{"compound": "trigonal Ge3Te2Se", "space_group": "No. 164", "method": "r2SCAN+rVV10", "net magnetic moment [μB per atom]": 0.00}
{"compound": "cubic Al3Ga7Sr4Ge13", "space_group": "No. 218", "method": "DFT-r2SCAN", "net magnetic moment [μB per atom]": 0.00}
{"compound": "triclinic Al2Hg9Ge4F24", "space_group": "No. 2", "method": "r2SCAN+D4", "net magnetic moment [μB per atom]": 0.00}
{"compound": "rhombohedral Ni7O10Se", "space_group": "No. 166", "method": "r2SCAN+U", "net magnetic moment [μB per atom]": 0.00}
{"compound": "orthorhombic Sn3InMn8S16", "space_group": "No. 47", "method": "DFT-r2SCAN", "net magnetic moment [μB per atom]": 0.00}
{"compound": "tetragonal VTaCu4Li2S8", "space_group": "No. 111", "method": "DFT-HSE06", "net magnetic moment [μB per atom]": 0.00}
{"compound": "tetragonal Sc2O", "space_group": "No. 141", "method": "DFT-r2SCAN", "net magnetic moment [μB per atom]": 0.00}
{"compound": "cubic TcMo", "space_group": "No. 221", "method": "DFT-r2SCAN", "net magnetic moment [μB per atom]": 0.00}